{"compound": "Pb2ZrTiO6", "space_group": "P4mm", "method": "DFT-PBEsol", "volume [Å^3/atom]": 13.4}
{"compound": "trigonal WZrN₂", "space_group": "P3m1", "method": "DFT-PBEsol", "remark": "doubtful: it includes the strain energy of another functional's geometry", "heat of formation [eV atom⁻¹]": -1.16}